{"compound": "orthorhombic Hf0.5Zr0.5O2(100) on amorphous SiO2", "system": "model's only Zr atom bonded to six O in the orthorhombic Hf0.5Zr0.5O2 in a stack", "method": "PBEsol on HSE06 geometries", "remark": "atoms' shifts narrowly missed their lab check; one small model of the interface; the alloy is an ordered stand-in", "initial-state Zr 3d binding-energy shift (relative to the mean line inside the orthorhombic Hf0.5Zr0.5O2) [eV]": -0.44}
{"compound": "orthorhombic Hf₀.₅Zr₀.₅O₂ capacitor with TiN(111) electrodes", "system": "model's only Zr atom bonded to five O and one Ti in the orthorhombic Hf0.5Zr0.5O2 in a stack", "method": "PBEsol on r²SCAN geometries", "remark": "atoms' shifts narrowly missed their lab check; one small model of the interface; the stack's own moments are left out; the shift's zero is unsure by a few tenths of an eV", "initial-state Zr 3d binding-energy shift (relative to the mean line 3 to 5.5 Å from the metal in the orthorhombic Hf0.5Zr0.5O2) [eV]": -1.07}